First-principles data

An O atom (bonded to 1 In, 1 Ga and 1 Zn; 2.75 Å from the defect) at interstitial H (charge +1; as a hydroxyl; nearest metals In at 2.6 Å, Ga at 2.6 Å, In at 3.0 Å, Ga at 3.0 Å and Zn at 3.5 Å) in reduced-density amorphous InGaZnO4 (ρ = 5.53 g cm⁻³) was studied in LAK on r²SCAN geometries (remark: such values missed their lab check; a learned potential made the glass; includes a lasting rearrangement of the glass), where its quadrupole coupling C_Q of ¹⁷O equals 4.67 MHz.